Computed values

r2SCAN gives Sc2AlGaN4 in Pm (2 + 2 superlattice) an average volume per atom of 12.5 Å³/atom.

BLYP gives Ru2BiSb in Pmc21 (1 + 1 superlattice) (remark: doubtful: it includes the strain energy of another functional's geometry) an E_f of 0.38 eV atom⁻¹.

r2SCAN gives NbVReMoB4 in Amm2 (2 + 2 superlattice) an E_f of -0.63 eV atom⁻¹.

r2SCAN gives Ni3Cd in P6_3/mmc a net spin moment of 0.37 μB per atom.

HSE06 gives cubic CaZrO3 in Pm-3m a calculated band gap Eg of 4.90 eV.

rSCAN predicts that CrFeSiGe in P4/nmm (1 + 1 superlattice) has a DOS near EF (about ±0.4 eV) of 0.732 states/eV per atom, a spin polarization around the Fermi energy of -75.95 % and a maximum local spin moment of 2.019 μB.

PBEsol predicts that Lu2NAs in R-3m has a DOS near EF (about ±0.4 eV) of 0.224 states/eV per atom.

PET-OMat-S (machine-learned potential) gives Fe2Co2PtNi in P6mm (1 + 1 superlattice) an arithmetic mean of the Voigt and Reuss shear moduli of 69.10 GPa, a Young's modulus E in the Hill approximation of 177.5 GPa, a highest Γ-point phonon frequency of the simulation cell of 275.8 1/cm, a Poisson's ratio νH in the Hill approximation of 0.285, a vL (polycrystal) of 4.557 km/s and a polycrystalline transverse sound velocity of 2.500 km/s.

SevenNet-0 (machine-learned potential) gives Ca2LaGeN in P4/mmm an E_f of -0.90 eV atom⁻¹.

PET-OMat-S (machine-learned potential) gives BaMgBiH in P4/nmm an average volume per atom of 27.0 Å³/atom.

HSE06 gives Hf2AgN in P63/mmc a calculated band gap Eg of 0.00 eV.

BEEF-vdW gives a two-dimensional (2D) nanosheet of Mn2Ga2Se5 (two layers, parallel, Se over Ga) (remark: doubtful) a spin polarization around the Fermi energy of 14.92 %.